| compound | space group | case | theory | remark | result |
|---|---|---|---|---|---|
| bare (001) face of TiSi2 in the C54 structure (Strukturbericht notation) | - | reaction [C2H6N]* + Ru(tmm)(CO)3 → [C2H6N]Ru(tmm)(CO)2* + CO (Ru(tmm)(CO)3 = tricarbonyl(trimethylenemethane)ruthenium) at a full inhibitor layer of bis(dimethylamino)dimethylsilane (bound by SiMe2(NMe2)2 → SiC4H12N* + C2H6N*; 1.3 per nm²), surface cell area 1.57 nm², p = 10 Pa | transition-state theory on rev-vdW-DF2//r²SCAN+rVV10 | not checked against measurements; a higher saddle may lie on the way; from a constrained structure, not a true saddle; the constraint may raise the top; the slab has a lower form; the true top may be higher; with estimated vibrations | Arrhenius parameter Ea for the rate constant from the adsorbed state at 250 °C 3.47 eV; lg(k/s⁻¹) for the reaction starting from the adsorbed state, 250 °C -20.4; base-10 logarithm of the reactive sticking coefficient, 250 °C -31.3 |
| metathesis reaction AlF3 + SiH2Cl2 → AlHF2 + SiHCl2F in the gas phase | - | - | ωB97X-D3(BJ) | - | molar reaction entropy ΔrS at T = 298 K and p = 1 bar 11.6 J/(mol K); ZPE correction to ΔH_rxn -3.1 kJ mol⁻¹ |
| amorphous In-Ga-Zn oxide (In:Ga:Zn = 1:1:2) | - | Zn atom (bonded to 3 O and 1 H; to 4 O without the defect; 1.72 Å from the defect) at an O vacancy holding one H (charge +1; as H on metal; the missing O was bonded to 1 In, 1 Ga and 2 Zn; nearest metals Zn at 1.9 Å, Zn at 1.9 Å, In at 2.3 Å, Ga at 2.9 Å and Ga at 3.6 Å) | r2SCAN | not checked against measurements; a learned potential made the glass; without the cell's charged background, about 0.2 eV higher per unit of positive charge; with the core hole its sign may differ | initial-state zinc 1s core-electron binding energy minus its mean value in the film without defects 0.49 eV; Zn 1s binding energy shift in the initial-state approximation, relative to the same atom without the defect 0.54 eV |
| monoclinic HfO2 | - | O_i–O_i center, charge -1, spin 1/2, about C1 symmetry, nucleus: O with 3 Hf at 2.04 to 2.11 Å, 2.52 Å from the atom with the most spin | HSE06 | this charge is never the stable one | ¹⁷O A-tensor eigenvalue of smallest magnitude -3.62 MHz; principal component of A(¹⁷O) with the second-largest magnitude -3.70 MHz; largest-magnitude principal value of the ¹⁷O hyperfine tensor -19.2 MHz; core-polarization contribution to the ¹⁷O isotropic hyperfine coupling constant 4.05 MHz |
| CCHCH(O)CHC on Ir(111) | - | - | r²SCAN+rVV10//rev-vdW-DF2 | the same calculation in rev-vdW-DF2 missed its lab check | formation energy taking CH4(g), H2O(g) and H2(g) as reference states 5.91 eV |
| Zn on Hf's site near the interface of amorphous HfO2 on amorphous InGaZn4O7 | - | 1.0 Å into the amorphous HfO2 from interface 1, at a site bonded to 5 O | HSE06 | one site in one model; shallow levels aren't counted | equilibrium charge state for EF = E_VBM of a-InGaZn4O7 2 e; stable charge state at the CBM of amorphous InGaZn4O7 -2 e |
| amorphous phase of In-Ga-Zn-O with 3:1:2 cation stoichiometry | - | O atom (bonded to 2 In and 2 Zn; 2.72 Å from the defect) at an O vacancy holding one H (charge -1; as H on metal; the missing O was bonded to 4 In; nearest metals In at 1.9 Å, In at 2.0 Å, In at 2.3 Å, In at 2.3 Å and Ga at 3.5 Å) | HSE06 on r²SCAN geometries | such values missed their lab check; a learned potential made the glass; metals trap two of the electrons, and in HSE06 such forms are almost never as stable as charge +1 | electric quadrupole coupling constant C_Q of the O-17 nucleus -3.11 MHz |
| monoclinic HfZrO4 | Pc, No. 7 | Co_Hf defect, M_tot = 5 μ_B at q = 0, M_tot = 4 μ_B at q = -1 | HISS | the same atoms are lower as another defect; the host also self-traps holes; such values missed their lab check | vertical luminescence energy for valence-band hole capture, initial defect charge -1 0.21 eV; vertical photoionization energy for hole emission from charge state 0 2.93 eV |
| breakdown of RuH(PF3) already adsorbed on ruthenium (0001) into RuH* and PF3* | - | - | harmonic transition-state theory on r²SCAN+rVV10//rev-vdW-DF2 | the same calculation in rev-vdW-DF2 missed its lab check on barriers; a bond is so stretched that an adsorbate may be little more than its pieces; a ligand is bound by another atom than usual; the barrier may be far too high, as the path may not begin at the reactant's lowest pose; the path may not begin at the reactant's pose; the saddle is mainly another motion than the bond's breaking | 200 °C forward rate constant, log10(k/s⁻¹) 6.3; 300 °C forward rate constant, log10(k/s⁻¹) 7.3; 400 °C forward rate constant, log10(k/s⁻¹) 8.1 |
| aqueous [TiF3(H2O)3]⁺ ion | - | distorted coordination octahedron, total spin 0 | ωB97M-V/SMD//B3LYP-D4 with no outer waters | - | Ti–F Wiberg bond index 0.88; smallest WBI between Ti and a coordinated water molecule 0.34; max. WBI(Ti–OH2) 0.36 |
| polar orthorhombic (Pca21) HfO2 with Sr on 3.12% of the cation sites and compensating vacancies on 1.56% of the O sites | - | (111) film at +2% biaxial strain, one quasi-random Hf31SrO63 cell, uniform polarization reversal with the polar and spacer layers swapping roles | PBEsol | not checked against measurements; another path to the same state is lower | polarization switching barrier 65.0 meV per formula unit |
| gaseous Rh(acac)(C4H6) | - | name: (acetylacetonato)(butadiene)rhodium | PBE0-D3(BJ)//ωB97X-D3(BJ) | not checked against measurements | VIE 7.32 eV; adiabatic IP 7.10 eV; adiabatic EA 0.25 eV; anion vertical electron detachment energy (VEDE) 1.06 eV |
| solid C8H12Ge (SMILES C=[CH][Ge]([CH]=C)([CH]=C)[CH]=C) | - | molecular crystal, space group Pbca, 8 formula units per primitive cell, hypothetical packing copied from the Si analogue | PBE0-D4//rev-vdW-DF2 | the same calculation in rev-vdW-DF2 missed its lab check on differences between like compounds | static energy of sublimation ΔE_sub, phonons and molecular vibrations excluded 66.8 kJ mol⁻¹; sublimation enthalpy at 298 K, estimated as the static lattice energy magnitude minus 2RT 61.9 kJ mol⁻¹; D4 dispersion correction to the static sublimation energy 72.6 kJ mol⁻¹ |
| amorphous Al2O3 with 7.2 OH per nm² | - | reaction [C2H5O]* + Mo(NtBu)2(NMe2)2 → NMe2* + [C2H5O]Mo(NtBu)2(NMe2) (Mo(NtBu)2(NMe2)2 = bis(tert-butylimido)bis(dimethylamido)molybdenum) at a full inhibitor layer of ethanol (bound by EtOH + OH* → C2H5O* + H2O; 5.4 per nm²), 1.11 nm² cell, gas at 10 Pa | transition-state theory on ωB97M-V//r²SCAN+rVV10 | not checked against measurements; from a constrained structure, not a true saddle; in the adsorbed product the ligand only bridges to the surface; one patch of a glass that a learned potential made; the constraint may raise the top; the products lie above the transition state; the slab has a lower form; with estimated vibrations | log10 kr (reverse reaction, kr in s⁻¹) at 250 °C 8.7 |
| dissociation of gaseous MoCl(CO)5 into MoCl(CO)4 and CO | - | - | PBE0-D3(BJ)//ωB97X-D3(BJ) | not checked against measurements | bond cleavage energy at 0 K 1.20 eV |
| a-InGaZnO4 (low density, 4.75 g/cc) | - | O atom (bonded to 4 Zn; 2.87 Å from the defect) at an O vacancy (charge +2; the missing O was bonded to 2 In and 1 Zn; nearest metals Zn at 2.4 Å, Zn at 2.8 Å, In at 2.9 Å, Ga at 3.9 Å and Zn at 4.0 Å) | LAK on r²SCAN geometries | such values missed their lab check; a learned potential made the glass; includes a lasting rearrangement of the glass; the sign means little, as η is near 1 | electric quadrupole coupling constant C_Q of the O-17 nucleus 1.98 MHz |
| isolated neutral Ne–Cs atom pair | - | vs. Ecm, classical scattering on the repulsive part of V(r), lowest state found | scalar-relativistic Hartree-Fock | not checked against measurements | cross section for momentum transfer at an energy of 100 eV 3.66 Å²; cross section for momentum transfer at an energy of 300 eV 2.18 Å²; cross section for momentum transfer at an energy of 1000 eV 1.08 Å² |
| tetragonal LaOs4B4 | P42/n, No. 86 | DFT-r2SCAN optimised crystal structure | PBEsol + Boltzmann transport with a constant mean free path | not checked against measurements | transverse orbital magnetoresistance Δρ/ρ at Bλ = 100 T nm (averaged over three axes) 2.9 %; transverse orbital magnetoresistance Δρ/ρ at Bλ = 1000 T nm (averaged over three axes) 65 %; longitudinal orbital magnetoresistance Δρ/ρ at Bℓ = 100 T nm, averaged over three axes 1.3 %; longitudinal orbital magnetoresistance Δρ/ρ at Bℓ = 1000 T nm, averaged over three axes 23 % |
| first intermediate in the aqueous cleavage of the Si-Si bond of Si(SiH3)F2-SiH3 (a cluster model of silicon) by OH⁻ | - | 3 further explicit waters, etchant at 1 mol/L, associative path; at this point: adduct | ωB97M-V/SMD//B3LYP-D4 | - | Wiberg bond order between the central Si and the leaving Si 0.91; IAO partial charge of the central Si 1.18 e; charge of the departing Si atom in the intrinsic atomic orbital basis 0.28 e; Wiberg bond order of the new Si–O bond 0.68 |
| clean tungsten (110) surface | - | reaction [C6H5N3]* + Mo(CO)6 → [C6H5N3]Mo(CO)5* + CO at a full inhibitor layer of benzotriazole (bound by benzotriazole → C6H5N3*; 2.0 per nm²), surface cell area 1.48 nm², p = 10 Pa | transition-state theory on rev-vdW-DF2//r²SCAN+rVV10 | not checked against measurements; with estimated vibrations | lg(k/s⁻¹) for the reaction starting from the adsorbed state, 250 °C 0.4 |
| monoclinic ZrO2 | - | Sb_Zr defect, lowest-energy structure taken separately for each charge | HSE06 | not checked against measurements | formation energy change ΔE_form at the VBM for defect charge +1 and a -1.5% hydrostatic change in cell volume -10 meV; formation energy change ΔE_form at the VBM for defect charge +1 and a +1.5% hydrostatic change in cell volume -11 meV; change in defect formation energy at -2% biaxial strain in the (001) plane for charge state +1, with the Fermi level at the VBM -335 meV; change in defect formation energy at +2% biaxial strain in the (001) plane for charge state +1, with the Fermi level at the VBM 204 meV; strain-induced shift in formation energy for charge state q = +1 with EF at the valence band maximum, uniaxial stress along [100], ε = -1% -40 meV; strain-induced shift in formation energy for charge state q = +1 with EF at the valence band maximum, uniaxial stress along [100], ε = +1% 40 meV |
| amorphous phase of In-Ga-Zn-O with 4:2:3 cation stoichiometry | - | Zn atom (neighbours O at 1.90, 1.97, 2.04 and 2.15 Å; H at 1.72 Å; nearest metal Zn at 2.76 Å; 1.72 Å from the defect) at interstitial H (charge 0; as H on metal; nearest metals Zn at 1.7 Å, In at 2.4 Å, Zn at 3.0 Å, In at 3.2 Å and Zn at 3.2 Å) | LAK on r²SCAN geometries | a learned potential made the glass; the structure isn't a minimum in HSE06; this form is never the stable one in HSE06 | local s spin magnetization inside the PAW sphere -0.019 electrons; p-orbital spin population in the atom's PAW sphere -0.004 electrons; d-orbital spin population in the atom's PAW sphere 0.107 electrons |
| wurtzite GaN | P63mc, No. 186 | O_N–Be_Ga center, charge 0, C3v symmetry, local vibrational mode: the 2nd highest of 4, 2-fold degenerate, in a phonon gap | r2SCAN | - | squared amplitude of the normalised mass-weighted eigenvector on one N atom at a distance of 1.74 Å from the defect Be 0.02 |
| reaction Mo(N(CH3)2)4(NH)* → Mo(N(CH3)2)3(NH)* + N(CH3)2* on Mo/N-terminated β-Mo2N(001) | - | - | harmonic transition-state theory on RPBE//rev-vdW-DF2 | - | 200 °C forward rate constant, log10(k/s⁻¹) 11.3; 300 °C forward rate constant, log10(k/s⁻¹) 11.6; 400 °C forward rate constant, log10(k/s⁻¹) 11.8; log10 of the reverse reaction rate per site in s⁻¹ at unit coverages and 300 °C -1.3 |